molybdenum (110) (clean starting surface, added hydrogen coverage 1.2 nm⁻²), recoil ejection of H from the surface, kick along the outward normal to the H atom, which has 3 H-Mo bonds to the surface and is outermost, 0.84 nm² cell at 0 K, one trajectory after a recoil of 3.258 eV | r2SCAN molecular dynamics | magnetisation integrated within the H's atomic spheres at t = 2.21 fs 0.00 μB | magnetisation integrated within the H's atomic spheres at t = 4.76 fs 0.00 μB | magnetisation integrated within the H's atomic spheres at t = 7.48 fs 0.00 μB | magnetisation integrated within the H's atomic spheres at t = 12.16 fs 0.30 μB | magnetisation integrated within the H's atomic spheres at t = 18.98 fs 0.35 μB